Calculated properties

BiAlSbO6 (space group P-31c); r2SCAN meta-GGA; modulus of rigidity (G) 89.5 GPa; modulus of elasticity 227 GPa; Poisson's ratio ν 0.27; density ρ 7.04 g/cm3; bulk modulus of elasticity 160 GPa; A^U 0.32
Ti2PtAu (space group P4/mmm); r2SCAN meta-GGA; Drude plasma frequency 5.24 eV; RMS Fermi velocity 4.90 ×10⁵ m/s; interconnect figure of merit ρλ 9.13 ×10⁻¹⁶ Ω m²; smallest principal plasma frequency 4.93 eV; max. plasma freq. 5.38 eV; ρλ product along the best axis 8.70 ×10⁻¹⁶ Ω m²
LaPd6Sn (space group P4/mmm); r2SCAN meta-GGA; unscreened Drude plasma frequency ħω_p 3.63 eV; minimum unscreened ħω_p over polarizations 3.52 eV; lowest plasmon energy 9.70 eV; −ε′/ε″ (633 nm) 0.08; absorptance averaged over the solar spectrum in the opaque limit 44 %; visible transmittance T_vis at a film thickness of 10 nm 21 %
monoclinic UPb₂K₂Se₆ (space group C2/m); r²SCAN+rVV10; formation energy -1.09 eV per atom
vacancy-ordered double perovskite rubidium hexachlorozirconate; r²SCAN+rVV10; elastic constant C11 26.9 GPa; elastic constant C12 13.6 GPa; elastic constant C44 12.2 GPa
cubic In₅AuS₈ (space group F4̄3m), 197Au Mössbauer parameters; r2SCAN meta-GGA; QS(Au) 0.00 mm/s
monoclinic V₄O₉ (space group C2/m); r²SCAN+U; opposite-spin valence band edge below the VBM 1.85 eV; E_CBM(opposite spin) − E_CBM 0.02 eV
orthorhombic Ga₂PdLu (space group Cmcm); r2SCAN meta-GGA; elastic constant C11 195 GPa; elastic constant C12 70.2 GPa; elastic constant C13 101 GPa; elastic constant C22 202 GPa; elastic constant C23 66.9 GPa; elastic constant C33 155 GPa
tetragonal AlZn₂Rh₄Hf (space group P4/mmm); r2SCAN meta-GGA; aluminum 3p occupation number per atom 2.4; occupied Al 3p band centre relative to EF -3.76 eV
tetragonal Ga₂Ni₉Ti (space group P4/mmm); r2SCAN meta-GGA; width of the hyperbolic frequency range 0.00 eV; absorptive part ε2 of the interband dielectric function averaged from 800 to 2500 nm 55
monoclinic WVCeKO₆ (space group Cm); r²SCAN+U; nearest-neighbour W–O distance 1.90 Å; nearest-neighbour V–O distance 2.04 Å; nearest-neighbour Ce–O distance 2.43 Å; nearest-neighbour K–O distance 2.56 Å
orthorhombic Ta₂Zn₄O₉ (space group Pbcn); r2SCAN meta-GGA; formation energy -2.30 eV per atom
tetragonal Ga₅AuCa (space group P4/mmm); r2SCAN meta-GGA; CIELAB lightness L* 87; a* (CIELAB colour) -1; CIELAB b* 2; C* 2
orthorhombic AgPd₄ (space group Immm); r2SCAN meta-GGA; formation energy -0.01 eV per atom
monoclinic V₂Gd₂O₇ (space group C2); r²SCAN+U; oxygen 2p occupation number per atom 4.9; DOS-weighted average of E − E_VBM over occupied O 2p states -4.52 eV
Ba4AmIr3O12 (space group C2/m); r2SCAN meta-GGA; E_above_hull 0.0 meV per atom; E_coh 5.46 eV per atom; density ρ 8.81 g/cm3; spin-orbit-corrected formation energy per atom -2.203 eV per atom